DFT results

When gas-phase WO₂F fragmenting into WO₂ and atomic fluorine is calculated with PBE0-D3(BJ)//ωB97X-D3(BJ) (remark: not checked against measurements), the dissociation energy at 0 K is 6.19 eV.
We ran PBEsol ΔSCF on r2SCAN+rVV10 geometries on a Si atom (bonded to 3 H, and to O of the surface) of intact adsorbed SiH4 on monoclinic HfO₂(-111) hydroxylated to 2.3 bridged and 2.3 terminal OH groups/nm² (adsorbate coverage of 0.76 per nm²) (remark: its lab check passed, but had no case like this) and found that its Si 2p3/2 core-electron binding energy (CEBE) from the adsorbate-free substrate's vacuum level on a scale anchored to one measured line is 105.87 eV.
When H_i in a-In-Ga-Zn-O (In:Ga:Zn = 1:1:2) (average over sites) is calculated with DD-PBE0 (remark: a learned potential made the glass; not checked against measurements; leaves out levels buried in the valence band, so may be too shallow; some of its traps are shallow in r2SCAN, and may ionise in a larger cell), the filled Kohn-Sham defect level relative to the conduction band minimum (charge -1, as a hydroxyl beside two trapped electrons) is -1.65 eV.
We ran HSE06-D3//r2SCAN+rVV10 on Hf(NEtMe)4 adsorbed on Si0.5Ge0.5(100)-(2×1), with one Cl on each dimer atom (0.41 intact molecules per nm²) (remark: not checked against measurements; the gap nearly closes, so it's sensitive to the cell and method; one random arrangement of the alloy) and found that its electronic adsorption energy ΔE_ads, exothermic negative is -0.72 eV.